## regular Hf-O bond near the interface of amorphous HfO2 on monolayer WSe2, 2.4 Å into the amorphous HfO2 from interface 1, total charge 0, reaction: Hf-O + H2O → Hf-OH + H-O
RPBE results
remark: one path at one site in one model; not checked against measurements
relative energy of the initial state (zero: separated neutral site and H2O gas molecule): 0.17 eV
energy of the transition state with respect to the neutral site plus free H2O: 1.18 eV

## regular Ga–O bond near the interface between amorphous InGa3Zn2O8 and amorphous HfO2 on top of it, 2.2 Å into the amorphous InGa3Zn2O8 from interface 1, total charge 0, reaction: Ga-O + H2O → Ga-OH + H-O
r2SCAN results
remark: one path at one site in one model; may include a change elsewhere in the stack; not checked against measurements
relative energy of the initial state (zero: separated neutral site and H2O gas molecule): -0.15 eV
energy of the transition state with respect to the neutral site plus free H2O: 0.40 eV
FS energy referenced to the separated reactants, neutral site and gas-phase H2O: -0.14 eV

## regular Hf–O bond near the interface between amorphous In2O3 and amorphous HfO2 on top of it, 1.5 Å into the amorphous HfO2 from interface 2, total charge 0, reaction: Hf-O + H2O → Hf-OH + H-O
HSE06 results
remark: one path at one site in one model; the bonds that change differ from those named; not checked against measurements
relative energy of the initial state (zero: separated neutral site and H2O gas molecule): 0.08 eV
energy of the transition state with respect to the neutral site plus free H2O: 0.94 eV
FS energy referenced to the separated reactants, neutral site and gas-phase H2O: 0.64 eV

## O vacancy near the interface of SiO2 on Si0.75Ge0.25(001) at the in-plane lattice constant of Si, 0.1 Å into the amorphous SiO2 from interface 1, total charge 0, reaction: Si-Si + H2O → Si-OH + H-Si
r2SCAN results
remark: one path at one site in one model; not checked against measurements
relative energy of the initial state (zero: separated neutral site and H2O gas molecule): 0.11 eV
energy of the transition state with respect to the neutral site plus free H2O: 1.65 eV
FS energy referenced to the separated reactants, neutral site and gas-phase H2O: -1.04 eV

## O vacancy near the monoclinic-HfO2(001)/amorphous-SiO2 interface, 2.2 Å into the amorphous SiO2 from interface 1, total charge 0, reaction: Si-Si + H2O → Si-OH + H-Si
r²SCAN+rVV10 results
remark: one path at one site in one model; an end point may not be fully relaxed; may include a change elsewhere in the stack; not checked against measurements
relative energy of the initial state (zero: separated neutral site and H2O gas molecule): -0.46 eV
FS energy referenced to the separated reactants, neutral site and gas-phase H2O: -1.52 eV

## regular Si-N bond near the interface of nitrided SiO2 on Si(001), 1.5 Å into the amorphous SiO2 from interface 1, total charge 0, reaction: Si-N + H2O → Si-OH + H-N
RPBE results
remark: one path at one site in one model; not checked against measurements
relative energy of the initial state (zero: separated neutral site and H2O gas molecule): 1.23 eV
energy of the transition state with respect to the neutral site plus free H2O: 2.39 eV
FS energy referenced to the separated reactants, neutral site and gas-phase H2O: 1.52 eV

## a regular Si-N bond near the interface of Si3N4 on the polar faces of GaN, 1.1 Å into the amorphous Si3N4 from interface 2, the N face, (000-1), of GaN against Si3N4, total charge 0, reaction: Si-N + H2O → Si-OH + H-N
RPBE results
remark: one path at one site in one model; the bonds that change differ from those named; an end point may not be fully relaxed; may include a change elsewhere in the stack; not checked against measurements
relative energy of the initial state (zero: separated neutral site and H2O gas molecule): 0.66 eV

## regular Hf-O bond near the interface of HfO2/nitrided SiO2 on Si(001), 1.1 Å into the amorphous SiO2 from interface 2, the first interface of SiO2 with HfO2, total charge 0, reaction: Hf-O + H2O → Hf-OH + H-O
HISS results
remark: one path at one site in one model; not checked against measurements
relative energy of the initial state (zero: separated neutral site and H2O gas molecule): -0.21 eV